DFT results

With ωB97X-D3(BJ), we obtain for gaseous XeF2⁻ (doublet, anion of: xenon difluoride) a Hirshfeld charge on Xe of 0.16 e, a Hirshfeld net atomic charge on each fluorine of -0.58 e, a Hirshfeld spin population on the Xe atom of 0.45 and a Hirshfeld spin population ρ_spin of each F of 0.28.